[rev-vdW-DF2] PtReSe₄ [P3m1, trigonal], at p = 0.5 GPa: density of electronic states g(E) within roughly 0.2 eV on either side of the Fermi level = 0.554 states/eV per atom, spin polarization P close to the Fermi level = 77.19 %, highest spin moment of any atom = 0.846 μB
[r2SCAN meta-GGA] PbHgSSe [Pmm2, orthorhombic]: density of electronic states g(E) within roughly 0.2 eV on either side of the Fermi level = 0.161 states/eV per atom, mean carrier speed at the Fermi energy = 6.740 10⁵ m/s
[r2SCAN+D3(BJ)] AuCuSn₂ [P-3m1, trigonal], uniaxial strain ∥ [0001]: +1.2%: density of electronic states g(E) within roughly 0.2 eV on either side of the Fermi level = 0.307 states/eV per atom, mean carrier speed at the Fermi energy = 12.04 10⁵ m/s
[DFT-LDA] ZnIn [P-6m2, hexagonal]: density of electronic states g(E) within roughly 0.2 eV on either side of the Fermi level = 0.379 states/eV per atom, mean carrier speed at the Fermi energy = 13.40 10⁵ m/s
[DFT-LDA] PbHg₂SnO₅ [P3m1, trigonal]: density of electronic states g(E) within roughly 0.2 eV on either side of the Fermi level = 0.174 states/eV per atom
[DFT (PBE)] calcite-type vanadium(III) borate [R-3c, rhombohedral], biaxially strained by +0.5% in the (0001) plane: density of electronic states g(E) within roughly 0.2 eV on either side of the Fermi level = 0.437 states/eV per atom, spin polarization P close to the Fermi level = 100 %, highest spin moment of any atom = 1.601 μB, E_strained − E_unstrained = 0.554 meV atom⁻¹, average in-plane normal stress (+ tensile, − compressive) = 2.002 GPa
[PBE+D3(BJ)] SnHgSeTe [R3m, rhombohedral] (remark: doubtful): density of electronic states g(E) within roughly 0.2 eV on either side of the Fermi level = 0.176 states/eV per atom
[RPBE] Mg₂CdPb [Pmm2, orthorhombic], biaxially strained by -3% in the (100) plane (remark: doubtful: the k-mesh, or the interpolation on it, may be too coarse): density of electronic states g(E) within roughly 0.2 eV on either side of the Fermi level = 0.397 states/eV per atom, mean carrier speed at the Fermi energy = 9.442 10⁵ m/s
[optB86b-vdW] PtCoNiSi6 [P3m1], at 4.5 GPa: density of electronic states g(E) within roughly 0.2 eV on either side of the Fermi level = 0.187 states/eV per atom
[DFT (PBEsol)] BaCuAs [P6₃/mmc, hexagonal], at p = 1 GPa: density of electronic states g(E) within roughly 0.2 eV on either side of the Fermi level = 0.140 states/eV per atom
[DFT (PBE)] CsCl-type NbRu: density of electronic states g(E) within roughly 0.2 eV on either side of the Fermi level = 1.628 states/eV per atom, mean carrier speed at the Fermi energy = 3.262 10⁵ m/s
[TPSS] AgAu2 [Immm], -3% biaxial strain in the (001) plane: density of electronic states g(E) within roughly 0.2 eV on either side of the Fermi level = 0.274 states/eV per atom, mean carrier speed at the Fermi energy = 11.97 10⁵ m/s
[revPBE] RuCoNi2Al4 [R-3m], +0.8% biaxial strain in the (0001) plane: density of electronic states g(E) within roughly 0.2 eV on either side of the Fermi level = 0.448 states/eV per atom, spin polarization P close to the Fermi level = 13.10 %, highest spin moment of any atom = 0.799 μB
[DFT (PBE)] MnCoB₂ [P2₁/m, monoclinic]: density of electronic states g(E) within roughly 0.2 eV on either side of the Fermi level = 0.643 states/eV per atom, spin polarization P close to the Fermi level = -47.42 %, highest spin moment of any atom = 1.508 μB
[r2SCAN meta-GGA] Sn2Si3CGe4 [R3m]: density of electronic states g(E) within roughly 0.2 eV on either side of the Fermi level = 0.099 states/eV per atom
[DFT (PBEsol)] FeNiGe₂ [Pmc2₁, orthorhombic]: density of electronic states g(E) within roughly 0.2 eV on either side of the Fermi level = 0.773 states/eV per atom, spin polarization P close to the Fermi level = -55.69 %, highest spin moment of any atom = 1.397 μB